Simulation summary

the intermediate in the aqueous oxidation of the Si-H bond of Si(SiH3)F2-H (a cluster model of silicon) by H2SO5 (3 further explicit waters, etchant at 1 mol/L, its parts already together, multistep oxidation; at this point: adduct) was studied in ωB97M-V/SMD//B3LYP-D4, where its Wiberg bond index of the Si–H bond to the leaving group equals 0.84, its IAO atomic charge at the Si centre equals 1.31 e, its IAO charge q(H) of the leaving atom equals -0.21 e and its WBI(Si–O, new bond) equals 0.41.